Simulation summary

Crystal; Case; Theory; Remark; Result
N on O's site with added H near the interface of amorphous SiO2 on amorphous InGaZnO4 (model 2); 1.5 Å into the amorphous InGaZnO4 from interface 1; hybrid DFT (HSE06); "one site in one model; the passivant doesn't stay bonded at the defect; its depth differs with its charge; this method missed its lab check"; a_iso (14N, atom with the most spin, q = +4) 19.6 MHz
an O vacancy with added N near the interface of amorphous Al2O3 on amorphous InGaZnO4; 0.2 Å into the amorphous InGaZnO4 from interface 1; hybrid DFT (HSE06); "one site in one model; this method missed its lab check"; a_iso (14N, atom with the most spin, q = +3) 19.5 MHz